compound; symmetry; case; theory; remark; ΔE_sub [eV]
Ga4N3P; P3m1; Zn substituting for Ga (site 2 of 4), 1 in 16; PET-OMat-S (machine-learned potential); -; 0.31
TaSiAs; P4/nmm; manganese-on-tantalum substitution, sublattice concentration 1/8; r2SCAN meta-GGA; -; 1.66
Sn₂S₃Se; P3m1; germanium-on-tin substitution (next to 3 S and 3 Se), sublattice concentration 1/8; r2SCAN meta-GGA; doubtful: it includes the strain energy of another functional's geometry; 0.93
WGeSi; I4mm; tin-on-germanium substitution, sublattice concentration 1/9; vdW-DF-cx; doubtful: it includes the strain energy of another functional's geometry; 1.05
half-Heusler TaRuSb; -; tungsten-on-tantalum substitution, sublattice concentration 1/8; DFT (PBE); doubtful: it includes the strain energy of another functional's geometry; 1.90
InGa₃Se₃S; P3m1; mercury-on-indium substitution, sublattice concentration 1/4; PBE+D3(BJ); -; 1.33
GaAl₃O₆; R3; germanium-on-gallium substitution, sublattice concentration 1/4; PET-OMat-S (machine-learned potential); -; 2.26
WMoSTe₃; P3m1; iodine-on-sulfur substitution, sublattice concentration 1/4; DFT-LDA; doubtful: it includes the strain energy of another functional's geometry; 1.13